At the DFT-PBEsol level, Pt2Mo-type VNi2(001) in Immm (thickness t = 15.0 Å) shows a density of states within about 0.2 eV of the Fermi level of 1.091 states/eV per atom.
According to DFT-PBEsol, LaY2(11-20) in P-6m2 (thickness t = 3.6 Å) has a density of states within about 0.2 eV of the Fermi level of 2.612 states/eV per atom.
At the DFT-PBE level, antifluorite dirhodium phosphide(111) (thickness t = 19.0 Å) shows a density of states within about 0.2 eV of the Fermi level of 0.341 states/eV per atom.
At the DFT-PBE level, a slab model of the (10-10) surface of zirconium mononitride (~8 Å thick, outermost Zr replaced by Ti) shows a density of states within about 0.2 eV of the Fermi level of 0.378 states/eV per atom.
At the DFT-r2SCAN level, tellurium(100) in Cmmm (thickness t = 9.0 Å) (remark: doubtful) shows a density of states within about 0.2 eV of the Fermi level of 0.642 states/eV per atom.
According to DFT-PBEsol, rutile-type rhodium dioxide has a density of states within about 0.2 eV of the Fermi level of 0.646 states/eV per atom.
At the DFT (LDA) level, a sheet of CuSnO2 in P4mm (1 layer) (remark: doubtful) shows a density of states within about 0.2 eV of the Fermi level of 0.237 states/eV per atom.
According to DFT-PBE, Ga2AuBi3 in P6/mmm has a density of states within about 0.2 eV of the Fermi level of 0.480 states/eV per atom.
At the DFT (LDA) level, NbSSe in R3m shows a density of states within about 0.2 eV of the Fermi level of 0.901 states/eV per atom and a mean Fermi velocity of 2.298 10⁵ m/s.
At the DFT-PBEsol level, TiW(010) in Cmmm (thickness t = 9.0 Å) shows a density of states within about 0.2 eV of the Fermi level of 1.417 states/eV per atom.
According to DFT-PBEsol, a slab model of the (11-20) surface of PtCu (slab thickness ca. 10 Å, Miller indices {110} referred to the underlying cubic lattice) (remark: doubtful) has a density of states within about 0.2 eV of the Fermi level of 0.599 states/eV per atom.
At the r²SCAN+D3(BJ) level, ordered In0.75Ga0.25Bi(001) in I-42m (thickness t = 14.7 Å) (remark: doubtful) shows a density of states within about 0.2 eV of the Fermi level of 0.226 states/eV per atom.
According to MS2, ordered Cs0.5K0.5(101) in P4/mmm (thickness t = 11.7 Å) has a density of states within about 0.2 eV of the Fermi level of 0.938 states/eV per atom.
At the LDA (VWN) level, Sn4Ge3(110) in C2/m (thickness t = 8.0 Å) shows a density of states within about 0.2 eV of the Fermi level of 0.437 states/eV per atom.
At the rev-vdW-DF2 level, a free-standing 2D crystal of PdNb2S3Se3 in Cm (1 layer thick) shows a density of states within about 0.2 eV of the Fermi level of 0.192 states/eV per atom.
According to DFT-PBE, ordered Ta0.5Nb0.5C(11-20) in R-3m (thickness t = 7.9 Å) has a density of states within about 0.2 eV of the Fermi level of 0.488 states/eV per atom.
At the DFT-PBE level, ordered TaAs0.5P0.5(11-20) in P-6m2 (thickness t = 10.1 Å) shows a density of states within about 0.2 eV of the Fermi level of 0.484 states/eV per atom.
At the DFT-PBEsol level, SrCaPt2Cd in Imm2 shows a density of states within about 0.2 eV of the Fermi level of 0.433 states/eV per atom.
At the DFT-PBE level, CdNiO2 in P3m1 shows a density of states within about 0.2 eV of the Fermi level of 0.529 states/eV per atom, a mean Fermi velocity of 1.839 10⁵ m/s, a spin polarisation near the Fermi level of -85.47 % and a largest spin moment on one atom of 1.553 μB.
According to rVV10, a free-standing 2D crystal of TaSnTe4 in P2/m (thickness of 2 layers) has a density of states within about 0.2 eV of the Fermi level of 0.375 states/eV per atom.
At the DFT (LDA) level, copper(II) oxide(101) in P42/mmc (thickness t = 5.1 Å) shows a density of states within about 0.2 eV of the Fermi level of 0.649 states/eV per atom.
According to r²SCAN+D3(BJ)-ATM+SOC, a sheet of HfZrSe2Te2 in P2/m (2 layers) has a density of states within about 0.2 eV of the Fermi level of 0.131 states/eV per atom.
According to DFT-PBE, the (001) surface of Ga in Cmce (11.6 Å film) (remark: doubtful) has a density of states within about 0.2 eV of the Fermi level of 0.254 states/eV per atom.
At the DFT-r2SCAN level, the (0001) surface of Ni2In3 in P-3m1 (15.8 Å film) shows a density of states within about 0.2 eV of the Fermi level of 0.315 states/eV per atom.